Simulation summary

We ran PBEsol on the (100) surface of YPt2In [P21/m] (10.5 Å film) (remark: doubtful) and found that its DOS within ~0.2 eV of EF is 0.500 states/eV per atom.

When the (100) surface plane of Y-Cu-Ga compound YCu2Ga2 [P4/nmm] (film thickness 6.1 Å) is calculated with LDA, the surface energy per unit area is 1.64 J/m^2.

We ran HSEsol on the (11-20) surface plane of AlSiCN [P3m1] (film thickness 6.2 Å) and found that its calculated band gap Eg is 3.05 eV.

We ran PBEsol on the (11-20) surface plane of TiTaNb2C3 (titanium tantalum niobium carbide) [R3m] (film thickness 4.7 Å) and found that its DOS within ~0.2 eV of EF is 0.670 states/eV per atom.

When the (001) surface plane of Y2Sb (yttrium antimonide) [P4/nmm] (film thickness 8.4 Å) is calculated with LDA, the DOS within ~0.2 eV of EF is 0.868 states/eV per atom.

We ran PBEsol on ordered Rb1.5KLi0.5Bi [R-3m] and found that its second-order elastic constant C44 is 2.54 GPa and its Poisson's ratio (Hill) is 0.297.

We ran HSE06 on the (11-20) surface plane of CsCaInBr6 (cesium calcium indium bromide) [P312] (film thickness 7.2 Å) and found that its calculated band gap Eg is 3.70 eV.

When Hf3Zr4VN8 (hafnium zirconium vanadium nitride) [R-3m] is calculated with PBEsol, the DOS within ~0.4 eV of EF is 0.332 states/eV per atom, the spin polarization around the Fermi energy is 3.69 % and the maximum local spin moment is 1.260 μB.

We ran r²SCAN on the (11-20) surface plane of Pt-Cu-Ga compound PtCu4Ga [P-3m1] (film thickness 4.1 Å) and found that its mean NN distance is 2.489 Å, its height difference between the highest and lowest nuclei in the film is 2.233 Å and its smallest interatomic separation is 2.457 Å.

When the (0001) surface plane of Pt-Al compound Pt3Al2 [P63/mmc] (film thickness 13.0 Å) is calculated with r²SCAN, the mean NN distance is 2.533 Å, the height difference between the highest and lowest nuclei in the film is 10.58 Å and the smallest interatomic separation is 2.471 Å.

When a neutral Au-on-Cu antisite in LaAuCu4 [F-43m] (24-atom cell, from the pure elements) is calculated with r²SCAN, the formation energy E_f is -0.52 eV.

We ran rVV10 on WHfTeS3 [Cm] (remark: doubtful: the cell and its end members may not have kept one structure) and found that its ΔE_mix vs. Cm WHfTe4 and Cm WHfS4 is 17.99 meV per atom.